Crystal  Symmetry  Theory  Result
K2Zr(PO4)2  P-3  r2SCAN  minimum P–O interatomic distance 1.51 Å; minimum Zr–O interatomic distance 2.08 Å; minimum K–O interatomic distance 2.62 Å
Hf2Ni3Al5  Cmc21  r2SCAN  minimum Ni–Al interatomic distance 2.37 Å; minimum Hf–Ni interatomic distance 2.59 Å
FeV(PO4)2  P1  r2SCAN+U  minimum P–O interatomic distance 1.50 Å; minimum V–O interatomic distance 1.85 Å; minimum Fe–O interatomic distance 1.92 Å
CuAl5  P4/mmm  r2SCAN  minimum Cu–Al interatomic distance 2.59 Å; nearest-neighbour Al–Al distance 2.81 Å
ordered SrGa1.5Al2.5  P-4m2  r2SCAN  minimum Ga–Al interatomic distance 2.56 Å; nearest-neighbour Ga–Ga distance 2.64 Å; nearest-neighbour Al–Al distance 2.67 Å; minimum Sr–Ga interatomic distance 3.37 Å
Pd6CuIn  P4/mmm  r2SCAN  minimum Pd–Cu interatomic distance 2.71 Å; nearest-neighbour Pd–Pd distance 2.71 Å; minimum Pd–In interatomic distance 2.79 Å
Ca5Al  Cmmm  r2SCAN  minimum Ca–Al interatomic distance 3.45 Å; nearest-neighbour Ca–Ca distance 3.47 Å
CuMgGe2O6  C2/c  r2SCAN+U  minimum Ge–O interatomic distance 1.73 Å; minimum Cu–O interatomic distance 1.92 Å; minimum Mg–O interatomic distance 2.04 Å
CsTl(SeO4)2  R-3  r2SCAN  minimum Se–O interatomic distance 1.62 Å; minimum Tl–O interatomic distance 2.25 Å; minimum Cs–O interatomic distance 3.17 Å
Ca2PtP2  C2/m  r2SCAN  nearest-neighbour P–P distance 2.21 Å; minimum Pt–P interatomic distance 2.30 Å; minimum Ca–P interatomic distance 2.94 Å
NbReSi  P-62m  r2SCAN  minimum Re–Si interatomic distance 2.41 Å; minimum Nb–Si interatomic distance 2.66 Å
Tl2CaMnBr6  R-3  r2SCAN+U+rVV10  minimum Mn–Br interatomic distance 2.67 Å; minimum Ca–Br interatomic distance 2.85 Å; minimum Tl–Br interatomic distance 3.29 Å
BiN2F3  P21/m  r2SCAN+rVV10  nearest-neighbour N–N distance 1.09 Å; minimum Bi–F interatomic distance 2.13 Å
CsFeSbCl6  C2  r2SCAN+U+rVV10  minimum Fe–Cl interatomic distance 2.48 Å; minimum Sb–Cl interatomic distance 2.62 Å; minimum Cs–Cl interatomic distance 3.43 Å
NaCu2HgF8  I422  r2SCAN  minimum Cu–F interatomic distance 1.82 Å; minimum Hg–F interatomic distance 2.37 Å; minimum Na–F interatomic distance 2.38 Å
ordered SrMg0.25Zn0.75  Pmm2  r2SCAN  nearest-neighbour Zn–Zn distance 2.65 Å; minimum Mg–Zn interatomic distance 2.79 Å; minimum Sr–Zn interatomic distance 3.24 Å; minimum Sr–Mg interatomic distance 3.48 Å
Ra2AgCl6  P21/c  r2SCAN+rVV10  minimum Ag–Cl interatomic distance 2.46 Å; minimum Ra–Cl interatomic distance 3.18 Å
LiBa3RuIrO9  P63mc  r2SCAN  minimum Ru–O interatomic distance 1.86 Å; minimum Ir–O interatomic distance 1.88 Å; minimum Li–O interatomic distance 2.10 Å; minimum Ba–O interatomic distance 2.90 Å
Ca4NTe2  I4/mmm  r2SCAN+rVV10  minimum Ca–N interatomic distance 2.39 Å; minimum Ca–Te interatomic distance 3.18 Å
ZrPd2Pt  Cmcm  r2SCAN  nearest-neighbour Pd–Pd distance 2.79 Å; minimum Pd–Pt interatomic distance 2.79 Å; minimum Zr–Pt interatomic distance 2.82 Å
Ca3Sn  P63/mmc  r2SCAN  minimum Ca–Sn interatomic distance 3.44 Å
Cu12ZnGe3  P4/mmm  r2SCAN  nearest-neighbour Cu–Cu distance 2.57 Å; minimum Cu–Zn interatomic distance 2.57 Å; minimum Cu–Ge interatomic distance 2.58 Å
WIr5Al4  P4/mmm  r2SCAN  minimum Ir–Al interatomic distance 2.56 Å; minimum W–Ir interatomic distance 2.78 Å
Mg2Pt4ZnSi3  P-4m2  r2SCAN  minimum Pt–Si interatomic distance 2.30 Å; minimum Pt–Zn interatomic distance 2.54 Å; minimum Mg–Pt interatomic distance 2.89 Å